DFT results

According to r2SCAN+rVV10, a neutral C atom on Si's site in clean Si(001)-2×1, strained by +1.5% in its plane (2.44 nm² cell) has a Hirshfeld charge of the C atom (in the top atomic layer) of -0.31 e, a Hirshfeld charge of the C atom (in the second atomic layer) of -0.27 e, a Hirshfeld charge of the C atom (in the third atomic layer (between the dimer rows)) of -0.25 e, a Hirshfeld charge of the C atom (in the third atomic layer (under a dimer row)) of -0.27 e, a Hirshfeld charge of the C atom (in the fourth atomic layer (between the dimer rows)) of -0.25 e and a Hirshfeld charge of the C atom (in the fourth atomic layer (under a dimer row)) of -0.27 e.